Computed values

- ordered Mg0.125Zn0.875Se (space group F-43m), Nb replacing Zn, ordered alloy, Wyckoff position 4b, coordinated by 4 Se at an average distance of 2.47 Å: DD-RSH-CAM shortest Nb–Se bond length, q = +3 2.40 Å, off-center displacement of Nb (charge state +3) 0.04 Å, shortest Nb–Se bond length, q = +2 2.48 Å, off-center displacement of Nb (charge state +2) 0.04 Å, shortest Nb–Se bond length, q = +1 2.54 Å, off-center displacement of Nb (charge state +1) 0.03 Å